formula & space group & functional & result \\
\hline
orthorhombic Pd$_{3}$GaAs & Pmc2$_{1}$, orthorhombic & DFT-r2SCAN & electrons per atom (filled shells, Pd 4d) 9.2; band centre from the Fermi level (filled shells, Pd 4d) -3.40 eV; electrons per atom (filled shells, Ga 4s) 1.2; band centre from the Fermi level (filled shells, Ga 4s) -6.83 eV; electrons per atom (filled shells, Ga 4p) 2.0; band centre from the Fermi level (filled shells, Ga 4p) -3.69 eV \\
La2RhTl8 & P4/mmm & DFT-r2SCAN & electrons per atom (filled shells, La 5d) 2.3; band centre from the Fermi level (filled shells, La 5d) -2.23 eV; electrons per atom (filled shells, La 4f) 0.1; band centre from the Fermi level (filled shells, La 4f) -1.29 eV; electrons per atom (filled shells, Rh 4d) 8.4; band centre from the Fermi level (filled shells, Rh 4d) -1.93 eV \\
orthorhombic Hf$_{3}$CuC & Cmcm, orthorhombic & DFT-r2SCAN & electrons per atom (filled shells, Hf 5d) 3.0; band centre from the Fermi level (filled shells, Hf 5d) -2.22 eV; electrons per atom (filled shells, Cu 3d) 9.6; band centre from the Fermi level (filled shells, Cu 3d) -3.63 eV; electrons per atom (filled shells, C 2p) 3.4; band centre from the Fermi level (filled shells, C 2p) -3.33 eV \\
monoclinic TiPd$_{3}$In & C2/m, monoclinic & DFT-r2SCAN & electrons per atom (filled shells, Ti 3d) 2.7; band centre from the Fermi level (filled shells, Ti 3d) -2.19 eV; electrons per atom (filled shells, Pd 4d) 9.3; band centre from the Fermi level (filled shells, Pd 4d) -3.27 eV; electrons per atom (filled shells, In 5s) 1.1; band centre from the Fermi level (filled shells, In 5s) -6.35 eV \\
monoclinic FeAs$_{2}$O$_{7}$ & C2, monoclinic & r2SCAN+U & electrons per atom (filled shells, O 2p) 4.9; band centre from the Fermi level (filled shells, O 2p) -2.75 eV \\
Ba8InGe2 & C2/m & DFT-r2SCAN & electrons per atom (filled shells, Ge 4s) 1.8; band centre from the Fermi level (filled shells, Ge 4s) -7.60 eV; electrons per atom (filled shells, Ge 4p) 4.3; band centre from the Fermi level (filled shells, Ge 4p) -1.44 eV \\
trigonal FeGa$_{2}$S$_{4}$ & - & r2SCAN+rVV10 & electrons per atom (filled shells, Fe 3d) 6.3; band centre from the valence band top (filled shells, Fe 3d) -3.21 eV; electrons per atom (filled shells, Ga 4s) 1.0; band centre from the valence band top (filled shells, Ga 4s) -9.16 eV; electrons per atom (filled shells, Ga 4p) 1.7; electrons per atom (filled shells, S 3p) 4.7 \\
tetragonal PrFe$_{2}$Si$_{2}$ & I4/mmm, tetragonal & DFT-r2SCAN & electrons per atom (filled shells, Pr 5d) 2.5; band centre from the Fermi level (filled shells, Pr 5d) -2.62 eV; electrons per atom (filled shells, Fe 3d) 6.7; band centre from the Fermi level (filled shells, Fe 3d) -2.65 eV; electrons per atom (filled shells, Si 3p) 3.1; band centre from the Fermi level (filled shells, Si 3p) -3.05 eV \\
cubic AgZnMn$_{4}$Se$_{8}$ & F$\bar{4}$3m, cubic & DFT-r2SCAN & electrons per atom (filled shells, Se 4p) 4.8; band centre from the Fermi level (filled shells, Se 4p) -3.24 eV \\
Ba2Ag4Bi3Sb & P-4m2 & r2SCAN+rVV10 & electrons per atom (filled shells, Bi 6p) 4.1; band centre from the Fermi level (filled shells, Bi 6p) -2.43 eV; electrons per atom (filled shells, Sb 5s) 1.8; band centre from the Fermi level (filled shells, Sb 5s) -9.20 eV; electrons per atom (filled shells, Sb 5p) 3.9; band centre from the Fermi level (filled shells, Sb 5p) -2.84 eV \\
Y2NiAuAl6 & P4mm & DFT-r2SCAN & electrons per atom (filled shells, Y 4d) 2.2; band centre from the Fermi level (filled shells, Y 4d) -2.12 eV; electrons per atom (filled shells, Ni 3d) 8.9; band centre from the Fermi level (filled shells, Ni 3d) -2.04 eV; electrons per atom (filled shells, Au 5d) 9.5; band centre from the Fermi level (filled shells, Au 5d) -5.94 eV \\
trigonal Mg$_{3}$Ag$_{2}$Zn$_{2}$P$_{4}$ & P$\bar{3}$m1, trigonal & DFT-r2SCAN & electrons per atom (filled shells, Ag 4d) 9.8; band centre from the Fermi level (filled shells, Ag 4d) -6.23 eV; electrons per atom (filled shells, Zn 3d) 10; band centre from the Fermi level (filled shells, Zn 3d) -8.50 eV; electrons per atom (filled shells, P 3p) 4.7; band centre from the Fermi level (filled shells, P 3p) -3.98 eV \\
KLaMgS3 & Pnma & r2SCAN+rVV10 & electrons per atom (filled shells, K 3p) 6.0; band centre from the valence band top (filled shells, K 3p) -12.81 eV; electrons per atom (filled shells, La 5d) 1.8; electrons per atom (filled shells, La 4f) 0.2; band centre from the valence band top (filled shells, La 4f) -1.04 eV; electrons per atom (filled shells, S 3p) 5.1 \\
ScCoCuSi2 & I-4m2 & DFT-r2SCAN & electrons per atom (filled shells, Si 3p) 3.3; band centre from the Fermi level (filled shells, Si 3p) -3.96 eV \\
monoclinic Li$_{3}$PaZr$_{2}$Se$_{6}$ & C2/m, monoclinic & DFT-r2SCAN & electrons per atom (filled shells, Pa 6d) 2.7; electrons per atom (filled shells, Pa 5f) 1.8; band centre from the Fermi level (filled shells, Pa 5f) -1.31 eV; electrons per atom (filled shells, Zr 4d) 2.9; band centre from the Fermi level (filled shells, Zr 4d) -3.01 eV; electrons per atom (filled shells, Se 4p) 4.7 \\
rhombohedral Ba$_{2}$ZnGa & R3m, rhombohedral & r2SCAN+rVV10 & electrons per atom (filled shells, Ga 4p) 3.6; band centre from the Fermi level (filled shells, Ga 4p) -1.56 eV \\